Simulation summary

[r2SCAN with HSE06 band edges] tetragonal BaTiO3 in P4mm, La on Ba's site, with the pure elements as reservoirs (remark: the perfect host is probably unstable at 0 K; not checked against measurements): formation energy with the Fermi level at midgap = -2.62 eV, preferred defect charge q with the electron chemical potential at mid-gap = 1 e